First-principles data

* V2Mn4GeSi (P4/mmm), P4/mmm order with 67% unlike pairs: r2SCAN+rVV10 (remark: doubtful) magnetic moment per atom 0.25 μ_B/atom